Simulation summary

formula, theory, remark, log10(k_f/s⁻¹) at 200 °C, log10(k_f/s⁻¹) at 300 °C, log10(k_f/s⁻¹) at 400 °C, "log10 of the reverse rate constant in s⁻¹ at 300 °C, per site at unit coverages"
Al(C2H5)3Br* → Al(C2H5)3* + Br* on the Al-terminated Al3Ta(110) surface, harmonic transition-state theory on rev-vdW-DF2, "this method missed its lab check on barriers; the barrier may be too low, as DFT didn't follow the whole path", 8.7, 9.4, 9.9, 7.0